r2SCAN shifted to the HSE06 gap run on Ga6Ba5O14 in No. 36 finished: refractive index at long wavelengths = 1.81, electronic permittivity = 3.26, refractive index at 589 nm = 1.83, birefringence at long wavelengths = 0.017, birefringence at 589 nm = 0.018, Abbe number = 41
r2SCAN shifted to the HSE06 gap run on PdBiSbO6 in No. 149 finished: calculated onset above band gap = 0.68 eV, onset of direct absorption at 10 per μm = 2.72 eV, direct absorption at 589 nm = 0.00 per μm, efficiency of an ideal solar cell 0.5 μm thick by direct absorption = 7.5 %